Crystal  System  Functional  Remark  Out-of-plane electric field in the film (negative if it opposes the polarization) [MV/cm]
ferroelectric Pca2_1 Hf0.5Zr0.5O2(001) film sandwiched between O-terminated RuO2(100) electrodes under short-circuit conditions  8 cation planes thick, ordered alloy, rutile RuO2 strained to fit the film, abrupt single-domain model, polarization counted from cubic fluorite, with 1/2 H added for each outermost cation at its top interface, polarized toward the top interface  LDA on r2SCAN+rVV10 geometries  not checked against measurements; an electrode reconstructed; sensitive to spin  -6.9
a shorted capacitor of polar (Pca21) ZrO2 (001) between Ti-ended TiN(111) electrodes  8 cation planes thick, rock-salt TiN strained to fit the film, abrupt single-domain model, polarization counted from cubic fluorite, with 1/2 H added for each outermost cation at its top interface, polarized toward the top interface  r2SCAN+rVV10  not checked against measurements  -1.5
short-circuited Ru(0001)/ZrO2(111)/Ru(0001) capacitor with a polar Pca2_1 film  6 cation planes thick, hcp Ru strained to fit the film, abrupt single-domain model, polarization counted from cubic fluorite, with 1/2 O removed for each outermost cation at its top interface, polarized toward the top interface  PBEsol on r2SCAN+rVV10 geometries  not checked against measurements  -0.8